Computed values

* NbP [F-43m]: PET-OMat-S (machine-learned potential) relative energy vs. the I41md polymorph 914.8 meV per atom
* TaAs [P6_3/mmc]: PBE (remark: doubtful: it includes the strain energy of another functional's geometry) relative energy vs. the I41md polymorph 82.86 meV per atom